Within r²SCAN+U, the (10-1) face of Cr(BF4)2 in C2/c, No. 15 (terminated by F over F and B) is found to have a F surface-atom displacement along the outward normal, referenced to the slab center of 0.03 Å.
Within r²SCAN, the (101) face of YPt2Si in Pnma, No. 62 (terminated by Y over Y and Pt2Si) is found to have an Y surface-atom displacement along the outward normal, referenced to the slab center of -0.14 Å.
The (100) face of alpha-ZnP2O6 (terminated by a half-occupied layer of Zn over O) was studied in r²SCAN, where its Zn surface-atom displacement along the outward normal, referenced to the slab center equals -0.72 Å.
The (10-11) face of trigonal Li2ZrF6 (terminated by F over F) was studied in r²SCAN, where its F surface-atom displacement along the outward normal, referenced to the slab center equals -0.01 Å.
Within r²SCAN, the (101) face of Sr3Ti2O5F4 in I4/mmm, No. 139 (terminated by a half-occupied layer of Sr over O) is found to have a Sr surface-atom displacement along the outward normal, referenced to the slab center of -0.19 Å.
Within r²SCAN, the (110) surface of Zr3Sb in I-4 (ending in Zr over Zr and ZrSb) is found to have a Zr surface-atom displacement along the outward normal, referenced to the slab center of -0.29 Å.
The (100) surface of C10H12MnN2O6 in C2/c (ending in half a plane of H over H) was studied in r²SCAN+rVV10, where its H surface-atom displacement along the outward normal, referenced to the slab center equals -0.01 Å.
Within r²SCAN, the (023) face of α-PbO2-type SnO2 in Pbcn, No. 60 (terminated by SnO2 over SnO2) is found to have a Sn surface-atom displacement along the outward normal, referenced to the slab center of -0.24 Å.
The (101) surface of Rb2WS4 in Pnma (ending in Rb over 2 S and S) was studied in r²SCAN+rVV10, where its Rb surface-atom displacement along the outward normal, referenced to the slab center equals -0.32 Å.
Within r²SCAN, the (110) face of ZnIn4Ga in I422, No. 97 (terminated by a half-occupied layer of In over In) is found to have an In surface-atom displacement along the outward normal, referenced to the slab center of -0.37 Å.
Within r²SCAN, the (101) face of Fe3O4 in Imma, No. 74 (terminated by a half-occupied layer of Fe over Fe and 4 O) is found to have a Fe surface-atom displacement along the outward normal, referenced to the slab center of -0.28 Å.
Within r²SCAN, the (001) face of CdSiAs2 in P-4m2, No. 115 (terminated by a half-occupied layer of Cd over As) is found to have a Cd surface-atom displacement along the outward normal, referenced to the slab center of -1.00 Å.